crystal & space group & functional & DMC correction to E_coh [eV/atom] \\
\hline
matlockite-type BaBrF & P4/nmm & diffusion Monte Carlo on cohesion (with LDA's fixed nodes, against r2SCAN+rVV10) & -0.15 \\
Na2B2Se7 & C2/c & diffusion Monte Carlo on cohesion (with LDA's fixed nodes, against r2SCAN) & 0.01 \\
TeSe2 & C2 & diffusion Monte Carlo on cohesion (with LDA's fixed nodes, against r2SCAN+rVV10) & -0.23 \\
lithium strontium phosphide LiSrP & P6_3/mmc & diffusion Monte Carlo on cohesion (with LDA's fixed nodes, against r2SCAN) & -0.04 \\
MgAl2S4 & Fd-3m & diffusion Monte Carlo on cohesion (with LDA's fixed nodes, against r2SCAN) & -0.04 \\
MgCN2 & R-3m & diffusion Monte Carlo on cohesion (with LDA's fixed nodes, against r2SCAN+rVV10) & -0.13 \\
barium magnesium nitride BaMg2N2 & P-3m1 & diffusion Monte Carlo on cohesion (with LDA's fixed nodes, against r2SCAN+rVV10) & -0.24 \\
K2S2O6 & P321 & diffusion Monte Carlo on cohesion (with LDA's fixed nodes, against r2SCAN) & -0.09 \\